DFT results

SevenNet-0 (machine-learned potential) predicts that Sr2ZrTiO6 [P2_1/c, monoclinic] has a cell volume per atom of 13 Å^3/atom.